First-principles data

When La2SnO (space group Cmcm) is calculated with HSE06, the ρ is 6.23 g/cm³ and the formation energy with respect to competing phases is 26 meV/atom.
When Pd6MnNb (space group P4/mmm, #123) is calculated with r2SCAN, the ρ is 10.81 g/cm³, the formation energy with respect to competing phases is -33 meV/atom, the cohesive energy per atom is 4.73 eV atom⁻¹ and the N(EF) is 0.25 per eV per atom.
When SnHfSi4O12 (space group C2/c, #15) is calculated with r2SCAN, the ρ is 4.33 g/cm³, the formation energy with respect to competing phases is 71 meV/atom and the cohesive energy per atom is 6.37 eV atom⁻¹.
When Co3W2P (space group P63/mmc, #194) is calculated with r2SCAN, the ρ is 13.74 g/cm³, the formation energy with respect to competing phases is 68 meV/atom, the cohesive energy per atom is 5.74 eV atom⁻¹ and the N(EF) is 0.79 per eV per atom.
When eta-carbide Mn3Mo3C is calculated with r2SCAN, the ρ is 8.52 g/cm³, the formation energy with respect to competing phases is 11 meV/atom, the cohesive energy per atom is 4.93 eV atom⁻¹ and the N(EF) is 0.52 per eV per atom.
When hafnium triselenide (space group P21/m, #11) is calculated with r²SCAN+rVV10, the ρ is 7.30 g/cm³, the formation energy with respect to competing phases is -14 meV/atom and the cohesive energy per atom is 4.87 eV atom⁻¹.
When Cu2InGaSeS3 (space group P1) is calculated with r2SCAN, the ρ is 4.90 g/cm³, the formation energy with respect to competing phases is 14 meV/atom and the cohesive energy per atom is 3.69 eV atom⁻¹.
When Sc5Se8 (space group C2/m, #12) is calculated with r2SCAN, the ρ is 4.40 g/cm³, the formation energy with respect to competing phases is 76 meV/atom, the cohesive energy per atom is 4.92 eV atom⁻¹ and the N(EF) is 0.37 per eV per atom.
We ran r2SCAN on Bi2ZnZr6 (space group P-62m, #189) and found that its ρ is 8.36 g/cm³, its formation energy with respect to competing phases is -44 meV/atom, its cohesive energy per atom is 4.88 eV atom⁻¹ and its N(EF) is 0.46 per eV per atom.
When MnTi2O10P2 (space group P21/c, #14) is calculated with r²SCAN+U, the ρ is 3.49 g/cm³ and the formation energy with respect to competing phases is 0 meV/atom.
We ran r2SCAN on Pd3Pr2Ge5 (space group Ibam, #72) and found that its ρ is 8.32 g/cm³, its formation energy with respect to competing phases is -10 meV/atom and its N(EF) is 0.30 per eV per atom.
When BiIn2Te (space group P-3m1, #164) (no spin) is calculated with r²SCAN+rVV10, the ρ is 6.30 g/cm³, the cohesive energy per atom is 2.75 eV atom⁻¹ and the N(EF) is 0.023 per eV per atom.
When BeB2C2 (space group Pmmn, #59) is calculated with r²SCAN+rVV10, the ρ is 2.34 g/cm³, the formation energy with respect to competing phases is 12 meV/atom and the cohesive energy per atom is 6.53 eV atom⁻¹.
We ran r²SCAN+rVV10 on BiPd2Pr5 (space group I4/mcm, #140) and found that its ρ is 8.10 g/cm³, its formation energy with respect to competing phases is 34 meV/atom and its N(EF) is 0.90 per eV per atom.
When Heusler MnNi2Sb is calculated with PBEsol, the ρ is 9.20 g/cm³, the formation energy with respect to competing phases is 122 meV/atom and the N(EF) is 0.54 per eV per atom.
We ran r2SCAN on AlFe3H (space group Pm-3m, #221) and found that its ρ is 6.40 g/cm³, its formation energy with respect to competing phases is 30 meV/atom, its cohesive energy per atom is 4.10 eV atom⁻¹ and its N(EF) is 0.45 per eV per atom.
We ran r2SCAN on Al2Sr2O5 (space group Pbca, #61) and found that its ρ is 4.18 g/cm³, its formation energy with respect to competing phases is 18 meV/atom and its cohesive energy per atom is 6.02 eV atom⁻¹.
We ran r²SCAN+rVV10 on silver thiophosphate (space group Pmn21, #31) and found that its ρ is 4.80 g/cm³, its formation energy with respect to competing phases is -16 meV/atom and its cohesive energy per atom is 3.42 eV atom⁻¹.
When Sn4Zr8CN3 (space group P-3m1, #164) is calculated with PBEsol, the ρ is 7.66 g/cm³, the formation energy with respect to competing phases is 13 meV/atom and the N(EF) is 0.42 per eV per atom.
We ran r2SCAN on CuZn2AlS4 (space group I-42m) and found that its ρ is 3.83 g/cm³, its formation energy with respect to competing phases is 1 meV/atom and its cohesive energy per atom is 3.75 eV atom⁻¹.
We ran r2SCAN on ordered Sr0.75Ca0.25O (space group Imm2, #44) and found that its ρ is 3.94 g/cm³, its formation energy with respect to competing phases is 112 meV/atom and its cohesive energy per atom is 5.28 eV atom⁻¹.
When ZnNiCa (space group P-62m, #189) is calculated with r2SCAN, the ρ is 5.06 g/cm³, the formation energy with respect to competing phases is 84 meV/atom, the cohesive energy per atom is 2.90 eV atom⁻¹ and the N(EF) is 0.38 per eV per atom.
When SnAl3Ca2 (space group R-3m, #166) is calculated with r2SCAN, the ρ is 3.43 g/cm³, the formation energy with respect to competing phases is 32 meV/atom, the cohesive energy per atom is 3.43 eV atom⁻¹ and the N(EF) is 0.39 per eV per atom.
Measurements on HfC (Fm-3m) find a density of 12.3 g/cm³ (fcc) and a cohesive energy of 1510 kJ/mol, or 7.825 eV per atom (B1). When B1 hafnium carbide is calculated with r2SCAN, the ρ is 12.66 g/cm³, the formation energy with respect to competing phases is -80 meV/atom, the cohesive energy per atom is 8.12 eV atom⁻¹ and the N(EF) is 0.11 per eV per atom.